{"compound": "monoclinic HfO2", "space_group": "P21/c", "system": "interstitial N, charge +2, spin 1/2, about C1 symmetry, nucleus: O with 1 N at 1.35 Å and 3 Hf at 2.21 to 2.43 Å, 1.35 Å from the atom with the most spin", "method": "HSE", "¹⁷O principal hyperfine coupling constant (smallest in magnitude) [MHz]": 8.03, "¹⁷O HFC principal value Aii (second largest in magnitude) [MHz]": 10.4, "largest-magnitude principal value of the ¹⁷O hyperfine tensor [MHz]": -69.9, "core correction A1c to the ¹⁷O Fermi-contact hyperfine coupling [MHz]": 19.6}
{"compound": "octafluorocyclobutane adsorbed on Si0.5Ge0.5(100), with OH on each dimer's Si and H on its Ge, on alternate sides of the row", "system": "coverage 0.82 per nm², intact", "method": "ωB97M-V//r2SCAN+rVV10", "remark": "not checked against measurements; one random arrangement of the alloy", "electronic adsorption energy ΔE_ads, exothermic negative [eV]": -0.47}
{"compound": "antipolar orthorhombic (Pbca) ZrO2 doped with 6.25 cat.% In, charge-compensated by oxygen vacancies on 1.56% of the O sites", "system": "stress-free, one quasi-random Zr30In2O63 cell", "method": "r2SCAN+rVV10", "volume per cation site [Å³]": 33.81}
{"compound": "the reaction BOC(CF3)(CHC(CF3)(O))* → hfac* + B* on Rh(111)", "system": "hfac: hexafluoroacetylacetonate", "method": "RPBE//rev-vdW-DF2", "remark": "not checked against measurements", "surface reaction energy ΔE, each adsorbate in its own cell [eV]": 0.98}